tetragonal K2ZnSnSe4 in I-42m | AM05 | hole eff. mass (directional harmonic avg.) 0.798 m_0
rhombohedral GeSn3S7Se in R3m, fixed HfSn3S7Se cell | PBEsol | hole eff. mass (directional harmonic avg.) 0.819 m_0